Computed values

hybrid DFT (HSE06) predicts that the B-N pair (B_C–N_C) in 4H-silicon carbide (in its lowest form at each charge) (remark: its two charges lie on unlike sites or axes; not checked against measurements) has a (+/0) CTL above the VBM of 0.29 eV, a pressure derivative of the (+1/0) level position above the valence-band maximum of 2 meV/GPa and a linear pressure coefficient of E_CBM − ε(+1/0) of 1 meV/GPa. hybrid DFT (HSE06) predicts that interstitial O in amorphous In-Ga-Zn oxide (In:Ga:Zn = 1:1:2) (at a site where it rests at charge 0 as a peroxide ion, with O bonded to Zn at 1.96 Å, In at 2.16 Å, and O bonded to Zn at 2.00 Å, Zn at 2.25 Å, Fermi level at the conduction band minimum, against ½O2) (remark: a learned potential made the glass; not checked against measurements, and a related check on crystals missed; one site in one model) has an E_form, charge state 0 of 0.89 eV and an E_form, charge state -2 of -0.78 eV. PBEsol (partly with r2SCAN force constants) + T-matrix and Boltzmann transport predicts that a Zr-on-Ge substitution (Zr_Ge) in zincblende Ge0.5Si0.5 (ordered model, neutral, Zr relaxed off the site) (remark: the same calculation in r2SCAN missed its lab check; from a small supercell, whose images affect the defect strongly; the real, disordered material conducts heat much less well) has a phonon thermal conductivity at room temperature and a defect density of 1 × 10¹⁷ cm⁻³ of 108 W/m-K, a phonon heat conductivity for 1 × 10¹⁸ defects per cubic centimetre at room temperature of 104 W/m-K, a lattice thermal conductivity at room temperature for a defect concentration of 1 × 10¹⁹ cm⁻³ of 81.1 W/m-K, a lattice thermal conductivity (LTC) with 1 × 10^20 defects/cm^3 at room temperature of 38.6 W/m-K and a phononic thermal conductivity at room temperature with 1 × 10²¹ defects per cubic centimetre of 13.6 W/m-K. RPBE on rescaled r2SCAN geometries predicts that a freestanding [110]-oriented nanowire, 1.04 nm in diameter, of cubic gold (Au) (Fm-3m, cubic) (14 atoms per repeat, 300 K, current along the wire) (remark: not checked against measurements) has a ballistic conductance of 10.9 G₀, a conductance per unit cross-section in the ballistic limit of 0.971 ×10¹⁵ S/m², a ratio of ballistic conductance per cross-sectional area to that of the bulk of 1.11 and a conductivity normalised by its bulk value at the same constant τ of 1.06. ωB97M-V//ωB97X-D3(BJ) predicts that the gas-phase dissociation Pt(CO)2⁻ → Pt(CO)⁻ + CO (remark: not checked against measurements) has an energy change on dissociation at 0 K of 1.82 eV. DFT (r2SCAN) predicts that an H atom (neighbours Zn at 1.67 Å (which has 3 O), Zn at 1.90 Å (4 O); nearest O at 2.24 and 2.54 Å) at interstitial H (charge 0; as H on metal; nearest metals Zn at 1.7 Å, Zn at 1.9 Å, Ga at 3.1 Å, Zn at 3.4 Å and Ga at 3.6 Å) in amorphous Ga-Zn oxide (Ga:Zn = 1:1) (remark: a learned potential made the glass; the structure isn't a minimum in HSE06; this form is never the stable one in HSE06) has a s-projected atomic spin population (PAW sphere) of 0.179 electrons. r2SCAN + harmonic transition-state theory gives a Si_3≡C• defect near the interface of SiO2 on the polar faces of 4H-SiC (0.8 Å into the 4H-SiC from interface 2, the C face, (000-1), of 4H-SiC against SiO2, total charge 0, reaction: C• + HF → C-F + H) (remark: one path at one site in one model; only H's modes are counted; no tunnelling; not checked against measurements) a forward H/D kinetic isotope effect at 125 °C of 6.1, a forward H/D kinetic isotope effect at 400 °C of 2.8, a reverse-rate isotope ratio, H over D, at T = 125 °C of 1.3 and a reverse-rate isotope ratio, H over D, at T = 400 °C of 1.4. DFT (r2SCAN) predicts that an H atom (neighbours Ga at 1.74 Å (which has 4 O), Ga at 1.81 Å (4 O); nearest O at 2.44 and 2.44 Å) at an O vacancy holding one H (charge 0; as H on metal; the missing O was bonded to 3 Ga; nearest metals Ga at 1.8 Å, Ga at 2.0 Å, Ga at 2.3 Å, In at 2.9 Å and Zn at 3.1 Å) in amorphous In-Ga-Zn oxide (In:Ga:Zn = 1:4:1) (remark: a learned potential made the glass; the structure isn't a minimum in HSE06; this form is never the stable one in HSE06) has a s-projected atomic spin population (PAW sphere) of 0.003 electrons. ωB97M-V/SMD//B3LYP-D4 predicts that the hydrolytic scission of the Si–N linkage of Si(NHSiH3)3-NH2, a molecular model of silicon nitride, facilitated by F⁻ in aqueous medium (3 further explicit waters, etchant at 1 mol/L, associative path) (remark: this method missed its lab check; ωB97M-V's Si-N barriers are far below those from measured etch rates) has a Gibbs free energy of activation ΔG‡ at 25 °C for the greatest climb from the reactants or any previously reached minimum of 103.9 kJ/mol, a log10 k (Eyring, per bond, k in s⁻¹, 25 °C, 1 M etchant) of -5.4 and a base-10 logarithm of the second-order rate constant per bond in L/(mol·s) from the Eyring equation at 25 °C and infinite dilution of -5.4. RPBE//rev-vdW-DF2 predicts that *Ru(C2H5)F4 → *RuF4 + *C2H5 on the Al-terminated (100) facet of RuAl (remark: only an estimate, as no saddle converged) has an activation barrier relative to the adsorbed reactant of 1.75 eV. PBE0-D3(BJ)//ωB97X-D3(BJ) predicts that the gas-phase electron-impact dissociative ionization ZrCl + e⁻ → Zr⁺ + Cl + 2e⁻ (remark: not checked against measurements; a ground state's spin is unsure; an atom's spin-orbit lowering may be too small) has an E_th (thermochemical, 0 K) of 11.33 eV. r2SCAN-D4//ωB97X-D3(BJ) gives the gas-phase oxidative addition IrCp(CO) + CH3OH → IrH(CH3O)Cp(CO) (remark: the same calculation in ωB97M-V missed its lab check on activation energies; strong spin-orbit coupling is left out) a H(TS) − H(separated reactants) at 298 K on the singlet (S = 0) surface of -53.0 kJ/mol. DFT (r2SCAN) predicts that an O atom (bonded to 1 Ga and 3 Zn at 1.88 to 2.19 Å) in a-In–Ga–Zn–O with cation ratio In:Ga:Zn = 1:3:6 (defect-free, quenched sample 3) (remark: such values missed their lab check; a learned potential made the glass) has a ¹⁷O quadrupolar coupling constant C_Q of 2.51 MHz and a quadrupole asymmetry parameter η of 0.79. PBE0-D3(BJ) predicts that the gas-phase reaction Ti(CH2Ph)Cl3 → TiCl3 + CH2Ph has an enthalpy of bond dissociation at 298 K of 170.7 kJ/mol and a ΔS_rxn at 298 K and 1 bar of 176 J/(mol K). PBEsol ΔSCF on r2SCAN geometries gives an Al atom (bonded to 6 O at 1.86 to 2.12 Å; 3.4 Å into the amorphous Al2O3 from the electrode's outer plane) in a stack of Pt(111)/a-Al2O3/Pt(111) (remark: atoms' shifts narrowly missed their lab check; one small model of the interface; the shift's zero is unsure by a few tenths of an eV; the frozen core made Al's shifts 12% off in test molecules) an aluminum 2p binding energy minus its average over the amorphous Al2O3 region 3 to 5.5 Å away from the metal of 0.31 eV, an Al 2p core-level shift in the initial-state approximation with respect to the mean line in the amorphous Al2O3 between 3 and 5.5 Å from the metal of 0.40 eV and a final-state contribution to the Al 2p core-level shift relative to the mean line in amorphous Al2O3 3 to 5.5 Å from the metal of -0.09 eV. DFT (r2SCAN) predicts that P21/m AuAl(010) with a flat, clean surface (primitive surface cell, cell with β = 92°) has a percentage change in the first interlayer spacing on relaxation of -12.4 %. r2SCAN+rVV10 predicts that ZrO2 with the monoclinic P21/c structure, Pb acceptors on 3.12% of the cation sublattice, O-site vacancies (1.56%) providing charge compensation (stress-free, one quasi-random Zr31PbO63 cell) (remark: not checked against measurements) has a shortest pseudocubic lattice parameter of 5.116 Å, a pseudocubic lattice parameter b_pc, with a_pc ≤ b_pc ≤ c_pc of 5.255 Å and a longest pseudocubic lattice constant of 5.282 Å. DD-PBE0 on HSE06 geometries predicts that C on Al's site next to interstitial O in alpha-Al2O3 (R-3c) (charge +2, spin 1/2, about C1 symmetry, nucleus: O with 4 Al at 1.84 to 2.10 Å, 2.27 Å from the atom with the most spin) has an a_iso(¹⁷O) of -27.7 MHz, an anisotropic ¹⁷O hyperfine coupling constant b (A∥ = a + 2b) of -14.4 MHz, an oxygen-17 quadrupole coupling constant (QCC) of 2.57 MHz and an integrated spin magnetization in the atom's Voronoi volume of 0.079 electrons. scalar-relativistic CCSD(T) gives the H–Ge pair (neutral atoms, isolated) (lowest electronic state found, head-on collision, by centre-of-mass energy) (remark: not checked against measurements) a r_min(E = 1 eV) of 1.086 Å, a r_min(E = 3 eV) of 1.014 Å, a r_min(E = 10 eV) of 0.865 Å, a r_min(E = 30 eV) of 0.671 Å, a r_min(E = 100 eV) of 0.4435 Å and a r_min(E = 300 eV) of 0.2884 Å. rev-vdW-DF2 predicts that SiF/C54-TiSi2(111) (Si-terminated, Si precoverage 17.6 nm⁻²) (1.36 nm² cell) (remark: the surface itself rearranges; the layer rearranges into a lower form than its reference; the layer has a lower arrangement that the search missed; the search may have missed a lower arrangement of the layer) has an adsorbate net charge from Bader charge analysis of 0.04 e, a change in work function due to adsorption of 0.27 eV and a highest harmonic vibrational frequency of the adsorbate of 797 cm-1. r2SCAN on r2SCAN+rVV10 geometries gives a free-standing (211) film of 5 cation layers cut from antipolar orthorhombic (Pbca) HfO2 (indexed on a 10.0 × 5.2 × 5.0 Å cell, bare) (remark: not checked against measurements) a γ_surf (mean of both faces) of 1.38 J/m², an energy with respect to the bulk monoclinic (P21/c) phase of 428.4 meV per cation, an energy of the parent bulk crystal relative to the bulk monoclinic (P21/c) phase of 44.1 meV per cation and an absolute difference in E_vac between the top and bottom surfaces of 0.00 eV. r2SCAN+rVV10 on rev-vdW-DF2 geometries predicts that an ordered monolayer of the carboxylic acid C13H26O2 (R-COOH → RCOO* + ½ H2, R = dodecyl) on bare Co(0001) surface (4.76 molecules per nm², 1 per cell) (remark: not checked against measurements; uncertain by about 0.2 μB) has a change in spin moment of the ferromagnetic slab upon adsorption of 0.2 μB per molecule. r2SCAN+rVV10 gives single Nb atom on freestanding pristine monolayer 1T-HfS2 (at the transition state for passing through) a d_⊥ from the sheet mid-plane of 0.35 Å, a QTAIM charge of Nb of 1.23 e, a Hirshfeld spin moment of Nb of 0.64 Bohr magnetons, a total magnetic moment of 1 Bohr magnetons, a shortest Nb–S interatomic distance of 2.36 Å and a shortest Nb–Hf interatomic distance of 2.69 Å. harmonic transition-state theory on optB88-vdW//rev-vdW-DF2 predicts that the step in which adsorbed CHC(CF3)O and adsorbed O react to give adsorbed CC(CF3)O and adsorbed OH on Ir(111) (remark: the same calculation in rev-vdW-DF2 missed its lab check on barriers) has a 200 °C forward rate constant per site at unit coverages, log10(k/s⁻¹) of -2.2, a 300 °C forward rate constant per site at unit coverages, log10(k/s⁻¹) of 0.5, a 400 °C forward rate constant per site at unit coverages, log10(k/s⁻¹) of 2.4 and a log10(k_rev/s⁻¹) at 300 °C, per site at unit coverages of 3.8.